## Cd1 Ga1 Na1 O4 Zn1 (I$\bar{4}$, #82)
MACE-MPA-0 (machine-learned potential) results
volume: 14.0 Å³/atom

## CsSr2SbO (P4/mmm)
MACE-MPA-0 (machine-learned potential) results
remark: without LO-TO splitting
top optical phonon: 292 cm-1

## Cs1 N1 O2 (C2, #5)
DFT-LDA results
volume: 22.2 Å³/atom

## monoclinic wolframite ScNbO$_4$, uniaxial strain ∥ [001]: +1%
r2SCAN meta-GGA results
energy relative to the unstrained cell: 0.789 meV/atom
uniaxial stress, positive in tension: 2.174 GPa

## Mo1 N1 (P6$_3$/mmc, #194), +1% strain along [0001], no Poisson relaxation
r2SCAN meta-GGA results
mean distance to the nearest neighbour: 2.164 Å
shortest distance from Mo to its first shell of neighbours: 2.143 Å
longest distance from Mo to its first shell of neighbours: 2.225 Å

## Ca1 N2 Ti1 (Pmmn, #59)
r2SCAN meta-GGA results
remark: without LO-TO splitting
top optical phonon: 846 cm-1

## B27 TiSi, ε$_{biax}$ = +1% in the (001) plane
r2SCAN meta-GGA results
remark: without LO-TO splitting
top optical phonon: 449 cm-1

## ordered GeS$_{1.25}$Se$_{0.75}$ (Pm, #6), using the Pt$_4$S$_5$Se$_3$ cell parameters
r2SCAN+D3(BJ) results
density of states within about 0.4 eV of the Fermi level: 0.146 states/eV per atom